First-principles data

compound  case  method  remark  log10 of the uptake rate on Mo(110) over that on Si3N4 (250 °C)  log10 of the uptake rate on Mo(110) over that on Si3N4 (400 °C)
adsorbate-free Mo(110) against non-crystalline Si₃N₄ with 4.3 NH₂ and 4.3 NH per square nanometre  initial uptake of MoCl5 after the inhibitor trimethoxy(phenyl)silane (100 Pa; a full layer wherever it stays), precursor gas at 10 Pa  transition-state theory on rev-vdW-DF2//r2SCAN+rVV10 (no better than guessing on published processes)  this method missed its lab check on sticking probabilities; first steps on ideal surfaces, not a film's selectivity; one patch of a glass that a learned potential made; the slab has a lower form; this approach missed its lab check on selectivity; uptake on Mo(110) may be too high; uptake on Si3N4 may be too high  0.0  0.5